| Crystal | Symmetry | System | Functional | Result |
|---|---|---|---|---|
| (100)-oriented Co5B16 surface | Pmma | top layer half a layer of B, then B | r²SCAN | surface formation energy 2.3 J/m² |
| ordered Mg0.75Hg0.25S | Pmn2_1 | small hole polaron | r²SCAN | EST 0.28 eV; height of the level above the top of the valence band 1.37 eV; distortion energy E_dist 1.09 eV |
| (100)-oriented CrSnGeO6 surface | P4_2nm | top layer 2 O, then O, from the bulk band edges | HSE06 | CBM depth below vacuum 6.7 eV |
| (101)-oriented CaPt2Si2 surface | P4/nmm | top layer half a layer of Ca, then PtSi | r²SCAN | work function 3.4 eV |
| (010)-oriented YCo3P2 surface | Pmmn | top layer half a layer of Co, then P | r²SCAN | work function 3.9 eV |
| orthorhombic dicalcium stannide | - | H interstitial, under the most favorable growth conditions for the defect | r2SCAN with HSE06 band edges | formation energy at the VBM for charge state +1 1.24 eV; formation energy at the VBM for charge state 0 0.77 eV; formation energy at the VBM for charge state -1 0.78 eV |
| (10-12)-oriented hexagonal barium titanate surface | - | top layer 2 O, then BaO (out of Ba4O4), Ti and O, from the bulk band edges | r²SCAN | E_vac − E_VBM 5.9 eV |
| LaSiP3 | P2_1/c | H interstitial | r2SCAN with HSE06 band edges | (-/+) thermodynamic transition level above the valence band edge 0.98 eV; (-/+) thermodynamic transition level below the conduction band edge 0.29 eV |
| (110)-oriented Mg2Rh5GeB2 surface | P4/mbm | top layer half a layer of Ge, then MgRh2 | r²SCAN | work function 4.5 eV |
| (010)-oriented BaSn2S5 surface | Pccn | top layer half a layer of BaS, then S, from the bulk band edges | HSE06 | CBM depth below vacuum 3.3 eV |
| (0001)-oriented CoNb4S8 surface | P6_3/mmc | top layer half a layer of Co, then 4 S | r²SCAN | direction-averaged surface stress (tensile positive) -0.2 N/m |
| NixCu1−xWO4 (x = 0.75) | P2/c | random solid solution | HSE06 | computed band gap Eg 3.2 eV |
| BaCuO2 (barium cuprate) | Cmcm | (010) facet, top layer Ba, then 2 O | r²SCAN | energy of occupied surface states above the valence band maximum 0.17 eV; direction-averaged surface stress (tensile positive) 0.9 N/m |
| (131)-oriented Mg5CrS6 surface | C2/m | top layer Mg5CrS6, then Mg5CrS6 | r²SCAN | direction-averaged surface stress (tensile positive) 1.8 N/m |
| LaAgOTe | P4/nmm | Mg dopant on a La site | r2SCAN with HSE06 band edges | (-/0) thermodynamic transition level above the valence band edge 0.03 eV; (-/0) thermodynamic transition level below the conduction band edge 2.37 eV |
| (121)-oriented GdScS3 surface | Pnma | top layer S, then 2 S, from the bulk band edges | HSE06 | CBM depth below vacuum 3.7 eV |